Calculated properties

crystal, space group, case, method, remark, result, experiment
gamma-LiFeO2, -, -, r2SCAN+U, without LO-TO splitting, highest Γ-point phonon frequency 534 cm-1, -
M-YbTaO4, -, -, HSE06, -, optical permittivity ε_opt 4.19; index of refraction 2.05; birefringence Δn 0.109; below-gap reflectance 0.118; clamped-ion polarisability 8.77 Å³ per formula unit, -
NaCoRuCl6, #5, -, r2SCAN+U, -, mean Na on-site force constant 27 N/m; mean Co on-site force constant 97 N/m; mean Ru on-site force constant 286 N/m; mean Cl on-site force constant 88 N/m, -
B20 PtAl, -, -, r2SCAN, -, superconducting critical temperature Tc at μ* = 0.10 0.00 K; superconducting critical temperature Tc at μ* = 0.16 0.00 K, -
CsVO2(SeO3), #4, -, r2SCAN, -, NLO coefficient d_powder 3.49 pm/V; largest second-harmonic generation d coefficient for all-parallel polarisations 5.85 pm/V; Miller δ 0.369 pm/V, -
beta-WB, #63, -, r2SCAN, -, one-dimensional r.m.s. amplitude of vibration of tungsten atoms at 298 K 0.046 Å; one-dimensional r.m.s. amplitude of vibration of boron atoms at 298 K 0.062 Å, -
beta-Ta, #113, -, r2SCAN, -, electron-phonon resistivity at 300 K 200.0 μΩ cm, Ta (Im-3m): resistivity = 13.1 μΩ cm (293 K)
NH4BePO4, Pna21, -, r2SCAN, -, atomic volume 8.4 Å³/atom, -
ScSbTe3, Pnma, at 600 K, r2SCAN+rVV10, -, κ_lat 0.57 W/(m K); kL (no isotope scattering) 0.57 W/(m K); lattice contribution to the thermal conductivity with 100 nm grains 0.49 W/(m K); lattice component of thermal diffusivity 0.45 mm²/s; volumetric heat capacity at constant volume 1.27 MJ/(m³ K); heat-capacity-weighted anharmonic linewidth-to-frequency ratio in percent 5.1, -
V2O2F3, #2, -, r2SCAN+U and HSE06, -, position of the strongest infrared absorption band 535 cm-1; integrated IR intensity (strongest peak) 1444 km/mol; total infrared intensity 6509 km/mol; highest polar longitudinal optical phonon frequency 861 cm-1, -
Cs3CdH5, I4/mcm, -, r2SCAN, without LO-TO splitting, highest Γ-point phonon frequency 1393 cm-1, -
AgIn5Te8, P-42m, electrons, HSE06+SOC, -, max. power factor/τ (T = 300 K) 6.6 ×10¹⁰ W/(m K² s); max. power factor/τ (T = 600 K) 23 ×10¹⁰ W/(m K² s); max. power factor/τ (T = 900 K) 42 ×10¹⁰ W/(m K² s), -
CsAu(NH3), #15, mobile electrons, r2SCAN+SOC, "The undoped crystal's own electrons and holes change the coefficient by 10 μV/K or more up to 10¹⁸ per cm³ at 900 K, and the second set's often at heavier doping and lower temperature too. Those values hang on the gap, and on giving electrons and holes the same relaxation time. r2SCAN usually makes a gap too narrow. HSE06 gives these bands a gap of 1.08 eV", max. power factor/τ (T = 300 K) 12 ×10¹⁰ W/(m K² s); max. power factor/τ (T = 600 K) 25 ×10¹⁰ W/(m K² s); max. power factor/τ (T = 900 K) 38 ×10¹⁰ W/(m K² s), -
NaY(BH4)4, #20, -, r2SCAN, -, refractive index for light polarized along the a axis 1.532; nb 1.523; n (E ∥ c) 1.524, -
TiAs2O7, #15, holes, r2SCAN+SOC, -, S at carrier concentration 1e+18 cm⁻³ and T = 900 K 805 μV/K; S at carrier concentration 1e+19 cm⁻³ and T = 900 K 606 μV/K; S at carrier concentration 1e+20 cm⁻³ and T = 900 K 408 μV/K; S at carrier concentration 1e+21 cm⁻³ and T = 900 K 212 μV/K, -
Sr7H12Br2, #174, -, r2SCAN, -, position of the strongest Raman peak 660 cm-1; integrated intensity of the strongest Raman line as a percentage of the total 24; Raman efficiency (strongest line) 48 ×10⁻⁹ per cm per sr; spectrally integrated Raman efficiency (all bands) 200 ×10⁻⁹ per cm per sr; average electronic permittivity εel 3.77, -